[scalar-relativistic r²SCAN] an isolated pair of neutral S and In atoms, lowest electronic state found, classical scattering by the repulsive part of the potential, by centre-of-mass energy (remark: not checked against measurements; the basis may hold a barely bound electron too tightly): momentum transfer cross-section σ_mt at a collision energy of 3000 eV = 0.623 Å²
[detailed balance with unit sticking on r²SCAN+rVV10//rev-vdW-DF2] SiCl₃CH₂CHCH₂ adsorbate on the Ni/Si-terminated NiSi(111) facet (remark: the same calculation in rev-vdW-DF2 missed its lab check on binding energies): lg(k_des/s⁻¹) at T = 200 °C = -1.8, lg(k_des/s⁻¹) at T = 300 °C = 1.8, lg(k_des/s⁻¹) at T = 400 °C = 4.4
[HSE06 ΔSCF on r²SCAN+rVV10 geometries] OH-terminated amorphous HfO₂ (6.7 OH nm⁻²), S atom (bonded to H and C, and to Hf of the surface) of intact adsorbed EtSH, adsorbed at a surface density of 0.84 × 10¹⁴ per cm² (remark: not checked against measurements; one small patch, and a learned potential made the glass): S 2p3/2 binding energy shift vs. S bound to H and C in gaseous EtSH = -0.82 eV
[optB88-vdW//rev-vdW-DF2] loss of one H atom from adsorbed CH₃CN to the Co/Si-terminated CoSi(100) surface, leaving CH₂CN* and H* (remark: the same calculation in rev-vdW-DF2 missed its lab check): transition-state energy relative to the adsorbed reactant = 1.09 eV, apparent activation barrier, referenced to the gas-phase reactant = -0.17 eV
[r²SCAN+rVV10] amorphous SiO₂ surface with an OH density of 4.1 nm⁻², full inhibitor layer of methanesulfonic acid (bound by MeSO3H + OH* → CH3SO3* + H2O), lateral cell area 1.45 nm², 3.4 molecules per square nanometre (remark: this method missed its lab check on layers' densities and losses; one patch of a glass that a learned potential made; the slab has a lower form): average energy change of the reaction per molecule = -0.19 eV, reaction energy for re-adsorption of the most weakly bound molecule = -0.11 eV
[transition-state theory on PBE0-D3(BJ) on r²SCAN+rVV10 geometries] borophosphosilicate glass (BPSG) with 3 B and 2 P atoms per 14 Si atoms (Si₂₈B₆P₄O₇₅ cell), one Xe atom (remark: not checked against measurements; the glass is a bond-switching model; uncertain by an order of magnitude or more; a real film may be far more permeable; in some cells a lower path may be missing, or counted from a lower form of the glass): log₁₀[P/(mol m⁻¹ s⁻¹ Pa⁻¹)] for the dilute gas at 25 °C, 5-cell median = -56.5, log₁₀[P/(mol m⁻¹ s⁻¹ Pa⁻¹)] for the dilute gas at 200 °C, 5-cell median = -41.0, log₁₀[P/(mol m⁻¹ s⁻¹ Pa⁻¹)] for the dilute gas at 400 °C, 5-cell median = -33.1, log₁₀[P/(mol m⁻¹ s⁻¹ Pa⁻¹)] for the dilute gas at 900 °C, 5-cell median = -25.1
[r²SCAN+rVV10] wurtzite ZnO (101̄0) slab model (space group P63mc, 6 cation layers, no substrate), 2×1 slab, coverage of 5 H₂O per 34 Å² on each face (remark: not checked against measurements; some molecules are loosely bound and turn easily; sensitive to the arrangement of H; the k-mesh can miss a band edge): electron affinity E_vac − E_C (bulk E_C, avg. of both faces) = 5.14 eV
[PBEsol + Boltzmann transport with a constant relaxation time] PdNbSi [Pnma], at the r2SCAN equilibrium geometry, lattice constants ordered b < a < c (remark: the same calculation in r2SCAN missed its lab check on Hall coefficients for a constant mean free path): weak-field ordinary Hall coefficient at 295 K with the magnetic field along the a axis = -4.29 ×10⁻¹⁰ m³/C, ordinary low-field Hall coefficient R_H for B ∥ b at 295 K (negative for electrons) = -6.29 ×10⁻¹⁰ m³/C, ordinary weak-field Hall coefficient at 295 K with the field along the c axis (negative for electron-like carriers) = -3.98 ×10⁻¹⁰ m³/C, ordinary Hall effect (OHE) coefficient averaged over orientations at 295 K (weak field, negative for electrons) = -4.85 ×10⁻¹⁰ m³/C
[r²SCAN+rVV10//rev-vdW-DF2] the reaction MoH((CH3)3CN)2Cl* + H* → Mo((CH3)3CN)2Cl* + H2* on Mo(110) (remark: the same calculation in rev-vdW-DF2 missed its lab check; a ligand is bound by another atom than usual; probably too high; only an estimate, as no saddle converged; further bonds break past the saddle): E_TS − E_IS, with the reactants adsorbed separately as the initial state = 1.66 eV
[RPBE//r²SCAN+rVV10] β-Si₃N₄(0001) terminated with 6.0 NH₂ and 6.0 NH groups per nm², reaction N-InMe2* + NH3 + NH3 → N-InMe(NH2)* + CH4 + NH3 (co-reactant's ligand exchange; following N-H* + InMe3 → N-InMe2* + CH4; the grafted In is bonded to one N and two NH2 of the surface), 1.50 nm² slab cell (remark: r2SCAN+rVV10 missed its lab check on barriers): transition-state energy relative to the adsorbed state = 1.40 eV, TS energy vs. separated reactants = 1.24 eV, reverse barrier height with respect to the products in their adsorbed state = 1.86 eV
[HSE06] amorphous In-Ga-Zn-O (In:Ga:Zn = 4:1:1), O vacancy (charge +1; the missing O was bonded to 2 In and 1 Ga; nearest metals In at 1.5 Å, Ga at 2.6 Å, In at 2.7 Å, Zn at 3.2 Å and In at 4.7 Å) (remark: not checked against measurements; a learned potential made the glass): energy relative to the average of the two neighboring charge states (positive if this form is never stable) = 0.72 eV
[LAK on r²SCAN geometries] amorphous In-Zn oxide (In:Zn = 1:2), O atom (bonded to 3 In and 1 Zn; 3.94 Å from the defect) at interstitial H (charge -1; as a hydroxyl; nearest metals In at 2.6 Å, Zn at 2.7 Å, In at 2.8 Å, Zn at 2.8 Å and Zn at 2.9 Å) (remark: such values missed their lab check; a learned potential made the glass; metals trap two of the electrons, and in HSE06 such forms are almost never as stable as charge +1; includes a lasting rearrangement of the glass): ¹⁷O quadrupolar coupling constant C_Q = -2.66 MHz
[r²SCAN+rVV10] wurtzite GaN with Zn on 25% of the cation sites and Nb on 12.5% of the cation sites, stress-free, one quasi-random Ga30Zn12Nb6N48 cell (remark: not checked against measurements): longitudinal wave velocity along the c axis at constant electric displacement = 7.17 km s⁻¹
[transition-state theory on rev-vdW-DF2//r²SCAN+rVV10] hydroxylated m-ZrO₂(1̄11) surface (4.5 bridging OH/nm²), MoCl5 adsorbed on a full inhibitor layer of bis(dimethylamino)dimethylsilane (bound by SiMe2(NMe2)2 + H* → SiC4H12N* + C2H7N; 2.3 per nm²), less one molecule per cell,, lateral cell area: 1.33 nm² (remark: not checked against measurements; with estimated vibrations): Arrhenius activation energy for molecular desorption (400 °C) = 2.95 eV, log10 of the first-order rate constant for molecular desorption in s⁻¹ at 250 °C = -10.7, log10 of the first-order rate constant for molecular desorption in s⁻¹ at 400 °C = -4.3, log10 of the first-order rate constant for molecular desorption in s⁻¹ at 550 °C = -0.3
[rev-vdW-DF2] the reaction CH2CCH* → CHCCH* + H* on Al-terminated RuAl(100) (remark: not checked against measurements): energy of reaction with all species adsorbed separately = 0.60 eV
[r²SCAN on r²SCAN+rVV10 geometries] phosphosilicate glass with one P to eight Si (modelled as Si32P4O74), one Cl2 molecule, at one cell's lowest site, centred 3.07 Å from the nearest atom of the undisturbed glass, closest contact Cl to O 3.00 Å (remark: not checked against measurements; the glass is a bond-switching model): dissolution energy (referenced to the free gas, negative if favorable) = -0.17 eV